1. tungsten oxide (WO₃) in P2₁/c, chlorine at an interstitial site: r2SCAN Bader charge on Cl for defect charge state q = +3 1.16 e, Bader charge on Cl for defect charge state q = +1 0.30 e, Bader charge on Cl for defect charge state q = -1 -0.50 e
2. 3R-MoS₂, chlorine atom occupying a sulfur lattice site, 3a site, CN = 3 (Mo), d_avg = 2.40 Å: r2SCAN+rVV10 Bader charge on Cl for defect charge state q = +1 -0.50 e, Bader charge on Cl for defect charge state q = 0 -0.54 e